Calculated properties

GGA-PBE gives ordered Ga0.75Al0.25As [P3m1] (at 1 GPa) a hole effective mass mh* harmonically averaged over directions of 0.105 mₑ.

r²SCAN predicts that YScAl2N4 [C2] (remark: doubtful: it includes the strain energy of another functional's geometry) has an E_f of -1.58 eV atom⁻¹.

DFT-LDA predicts that HfTiGeSi3 [C2] has a near-Fermi-level density of states (DOS, window half-width ≈ 0.2 eV) of 0.349 states/eV per atom.

PET-MAD-S 1.6 (machine-learned potential) gives AuSbS2 [P3m1] a volume per atom of 26.2 A^3/atom.

revPBE+D3(BJ) gives a 2D sheet of SnCdO2 a calculated min. direct gap of 2.392 eV.

EAM (force field) predicts that CoNiAl2 [P4/mmm] (remark: without LO-TO splitting) has an ω_max(Γ) of 363 cm-1.

PET-OMAD-S (machine-learned potential) gives AgSn [P63/mmc] an E_f of 0.01 eV atom⁻¹.

r²SCAN gives CsRe2P2 [I4/mmm] a softest optical mode frequency at q = 0 (negative if unstable) of 61.77 cm-1.

In the lab, MgCl2 (R-3m) shows a band gap of 9.2 eV. GW (G0W0@PBE) predicts that β-anhydrous magnesium chloride has a calculated min. direct gap of 8.173 eV.

PET-OMAD-S (machine-learned potential) predicts that ordered Ge0.9Si0.1 [R3m] ((0001)-plane biaxial strain: +2.4%) has a volume per atom of 23.3 A^3/atom.

CHGNet 0.3.0 (machine-learned potential) predicts that La2ScAlO6 [P4/mmm] has a softest optical mode frequency at q = 0 (negative if unstable) of -216.2 cm-1.

TASK gives hafnium germanate [Cmmm] an electron band mass of 0.39 mₑ.